First-principles data

1. loss of one O atom from adsorbed RuO₃ to the Ru(0001) surface, leaving RuO₂* and O*, at a CO precoverage of 7.9 per nm², 1.02 nm² surface supercell: harmonic transition-state theory on rev-vdW-DF2 (remark: this method missed its lab check on clean surfaces' barriers) log10 k_f(200 °C) in s⁻¹ 13.0, log10 k_f(300 °C) in s⁻¹ 13.1, log10 k_f(400 °C) in s⁻¹ 13.1, log10 of the backward rate constant in site⁻¹ s⁻¹ at 300 °C and unit coverages 4.5